compound	system	method	remark	(+5/+4) charge transition level above the a-In2O3 VBM [eV]
an O vacancy with added S near the interface of amorphous HfO2 on amorphous In2O3	5.4 Å into the amorphous HfO2 from interface 1	TASK	one site in one model; a metastable level in HSE06; the defect moves or rebonds away from this site; a nearby site is lower; a lower state of another sort isn't counted; includes a wider rearrangement of the stack; an unsure charge correction; its depth differs with its charge; the same calculation in HSE06 missed its lab check	0.62